First-principles data

compound  space group  system  method  result
HgZnRb2F6  No. 225  -  PET-MAD-S 1.6 (machine-learned potential)  Voigt–Reuss–Hill shear modulus 23.48 GPa; VRH Young's modulus 63.23 GPa; elastic tensor component C11 110.7 GPa; elastic tensor component C12 47.66 GPa; elastic tensor component C44 19.25 GPa; ν_VRH 0.346
La6O6SeS2  No. 162  keeping the Yb6O6SeS2 lattice  DFT-r2SCAN  Voigt–Reuss–Hill shear modulus 54.95 GPa; VRH Young's modulus 154.6 GPa; elastic tensor component C11 344.4 GPa; elastic tensor component C12 270.8 GPa; elastic tensor component C13 225.9 GPa